Task: estimate the r2SCAN+rVV10 result for NiY5Se4 (I4/m).
Answer: mean atomic volume 23.5 Å3/atom

Task: estimate the MACE-MPA-0 (machine-learned potential) result for NbTaSrBa3O9 (P3m1) (+1% biaxial strain in the (0001) plane).
Answer: mean atomic volume 16.4 Å3/atom

Q: What does MS-B86bl give for LaRhSi2 (Cmcm) (-1% uniaxial strain along [010])?
A: The average DOS within approximately ±0.2 eV of the Fermi level is 0.520 states/eV per atom.

Task: estimate the MGGAC result for VMo4S4Se6 (P3m1).
Answer: net spin moment 0.07 μB per atom

Q: What does mBJ give for Cu2ZnSiSe4 (Pmn21) (at 2 GPa)?
A: The strong optical absorption onset E_onset at 10 μm⁻¹ is 2.758 eV, the 589 nm reflectivity is 25.15 %, the refractive index n (λ = 589 nm) is 3.004, the extinction coefficient at 589 nm is 0.149, the refractive index n (λ = 193 nm) is 2.524 and the extinction coefficient at 193 nm is 1.756.

Task: estimate the r2SCAN+D3(BJ) result for 1T-zirconium(IV) selenide (P-3m1).
Answer: mean atomic volume 25.5 Å3/atom

Task: estimate the DFT-LDA result for magnesium hexafluorostannate (MgSnF6) (R-3).
Answer: calculated direct gap E_g,dir 4.986 eV

Q: What does optB86b-vdW give for Cu4RuTa (F-43m)?
A: The formation energy per atom is 0.00 eV per atom.

Task: estimate the DFT (PBEsol) result for Sn2Cu2YCa (P-3m1).
Answer: mean atomic volume 21.6 Å3/atom

Task: estimate the DFT (PBEsol) result for Zn3Cr (I4/mmm) (no spin).
Answer: average DOS within approximately ±0.4 eV of the Fermi level 0.873 states/eV per atom and E − E(FM start) 238.8 meV per Cr atom

Q: What does DFT (PBEsol) give for Pt6RhMn (I4/mmm)?
A: The net spin moment is 0.00 μB per atom.

Q: What does vdW-DF3-opt2 give for Y3Sc3RhPbSi (P-6) (-3.6% biaxial strain in the (0001) plane)?
A: The strain-induced change in total energy is 19.84 meV/atom and the average in-plane normal stress (+ tensile, − compressive) is -3.660 GPa.